Computed values

1. CoIr3Ga12 (space group Amm2, no. 38): PBEsol average bond length from Co to its 8 closest atoms 2.399 angstrom
2. AuCo3Sn4 (space group P2/m, no. 10): PBEsol average bond length from Co to its 8 closest atoms 2.599 angstrom
3. CoIrNi2Si8 (space group C2/m, no. 12): LDA average bond length from Co to its 8 closest atoms 2.285 angstrom, average bond length from Ir to its 8 closest atoms 2.423 angstrom